First-principles data

| compound | space group | method | 2p orbital population per C atom (occupied states) | barycentre of the filled part of the C 2p band referenced to the valence band edge E$_v$ [eV] | 1s orbital population per H atom (occupied states) | barycentre of the filled part of the H 1s band referenced to the valence band edge E$_v$ [eV] | 2p orbital population per O atom (occupied states) | barycentre of the filled part of the O 2p band referenced to the valence band edge E$_v$ [eV] |
|---|---|---|---|---|---|---|---|---|
| C$_{18}$H$_{14}$N$_2$O$_4$ | P$\bar{1}$ | r2SCAN+rVV10 | 2.7 | -4.46 | 0.7 | -5.54 | 4.7 | -2.95 |